DFT results

According to DFT-r2SCAN, Se incorporated on the Te sublattice in Cu<sub>3</sub>NiTe<sub>4</sub> [No. 215] (1/16 substitution) has an electronic density of states near the Fermi level (within about 0.4 eV) of 0.712 states/eV per atom.

According to DFT-r2SCAN, La substituting for Y in YAu8Al2 [C2/m] (1 in 4) has an electronic density of states near the Fermi level (within about 0.4 eV) of 0.283 states/eV per atom.

According to HISS, Au incorporated on the Cu sublattice in CaCu<sub>2</sub>O<sub>3</sub> [No. 59] (1/16 substitution) (remark: doubtful: the cell isn't fully relaxed) has an electronic density of states near the Fermi level (within about 0.4 eV) of 0.099 states/eV per atom.

According to r2SCAN+rVV10, Mo incorporated on the Ni sublattice in HfNi<sub>2</sub>Si<sub>2</sub> [No. 139] (1/10 substitution) has an electronic density of states near the Fermi level (within about 0.4 eV) of 0.520 states/eV per atom.

At the DFT-PBEsol level, Mn<sub>7</sub>CrCo [No. 42] shows an electronic density of states near the Fermi level (within about 0.4 eV) of 1.442 states/eV per atom.

According to DFT-PBEsol, UPd₅Al₂ [Fmmm] has an electronic density of states near the Fermi level (within about 0.4 eV) of 0.991 states/eV per atom, a near-E<sub>F</sub> spin polarization of 74.13 % and a largest on-site spin moment of 1.882 μB.

According to DFT-PBEsol, VRh7 [Fm-3m] has an electronic density of states near the Fermi level (within about 0.4 eV) of 1.071 states/eV per atom.

According to rVV10, a free-standing 2D crystal of PtPdTe<sub>3</sub>S has an electronic density of states near the Fermi level (within about 0.4 eV) of 0.518 states/eV per atom.

According to DFT-HSE06, Zr<sub>3</sub>Ir [No. 223] has an electronic density of states near the Fermi level (within about 0.4 eV) of 0.893 states/eV per atom.

According to PBEsol+D3, Ba<sub>2</sub>SrAlO [No. 123] has an electronic density of states near the Fermi level (within about 0.4 eV) of 0.660 states/eV per atom.

According to DFT-r2SCAN, Mn substituting for Hf in HfTi3C2 [P-3m1] (16.7% Mn) has an electronic density of states near the Fermi level (within about 0.4 eV) of 0.716 states/eV per atom, a near-E<sub>F</sub> spin polarization of -0.34 %, a net spin magnetisation per cell of 3.455 μB and a largest on-site spin moment of 2.791 μB.

According to r2SCAN+SOC, Bi incorporated on the Y sublattice (next to 5 P and 1 Se) in Y<sub>4</sub>P<sub>3</sub>Se [No. 139] (1/16 substitution) has an electronic density of states near the Fermi level (within about 0.4 eV) of 0.215 states/eV per atom.

At the TASK level, a neutral As vacancy defect (5-fold site) in ordered Hf<sub>0.5</sub>Zr<sub>0.5</sub>GeAs [No. 99] (cell size N<sub>atoms</sub> = 24) shows an electronic density of states near the Fermi level (within about 0.4 eV) of 0.316 states/eV per atom.

According to DFT-r2SCAN, ZrTa<sub>2</sub>Nb<sub>3</sub> [No. 123] has an electronic density of states near the Fermi level (within about 0.4 eV) of 1.387 states/eV per atom.

According to TASK, Y substituting for La (next to 4 Ag, 6 La and 4 Mg) in Mg2La3Ag [C2/m] (1 in 12) has an electronic density of states near the Fermi level (within about 0.4 eV) of 0.781 states/eV per atom.

According to AM05, NbRhPtPd [No. 119] has an electronic density of states near the Fermi level (within about 0.4 eV) of 0.706 states/eV per atom.

According to DFT-HSE06, a neutral Se vacancy defect in Zr<sub>5</sub>Pb<sub>3</sub>Se [No. 193] (cell size N<sub>atoms</sub> = 36) has an electronic density of states near the Fermi level (within about 0.4 eV) of 0.402 states/eV per atom.

At the DFT-PBEsol level, V substituting for Ru in RuN2 [Pnnm] (1 in 8) shows an electronic density of states near the Fermi level (within about 0.4 eV) of 0.530 states/eV per atom, a near-E<sub>F</sub> spin polarization of 10.68 %, a net spin magnetisation per cell of 0.541 μB and a largest on-site spin moment of 0.570 μB.

According to DFT-HSE06, a neutral Pd vacancy defect (next to 2 Ir and 10 Pd) in IrPd<sub>7</sub> [No. 225] (cell size N<sub>atoms</sub> = 32) has an electronic density of states near the Fermi level (within about 0.4 eV) of 1.066 states/eV per atom.

According to DFT-HSE06, a neutral C vacancy (site 1 of 4) in Ge7SiC4 [P3m1] (36-atom cell) has an electronic density of states near the Fermi level (within about 0.4 eV) of 0.117 states/eV per atom.

At the DFT (LDA) level, Pb incorporated on the Zr sublattice (17-fold site) in Zr<sub>5</sub>Ga<sub>3</sub>O [No. 193] (1/20 substitution) shows an electronic density of states near the Fermi level (within about 0.4 eV) of 0.627 states/eV per atom.

According to r2SCAN+rVV10, neutral Ge on the Se site (site 1 of 5) in ordered Sn<sub>0.6</sub>Ge<sub>0.4</sub>Se<sub>2</sub> [No. 164] (cell size N<sub>atoms</sub> = 45) (remark: doubtful: it relaxed to a cell whose proportions differ from the given one's by over 8%) has an electronic density of states near the Fermi level (within about 0.4 eV) of 0.257 states/eV per atom.

According to DFT-PBEsol, Ca<sub>2</sub>Pt<sub>3</sub>CuAl<sub>4</sub> [No. 21] has an electronic density of states near the Fermi level (within about 0.4 eV) of 0.505 states/eV per atom.

At the DFT-HSE06 level, Ta<sub>4</sub>SiSe<sub>8</sub> [No. 216] shows an electronic density of states near the Fermi level (within about 0.4 eV) of 0.507 states/eV per atom.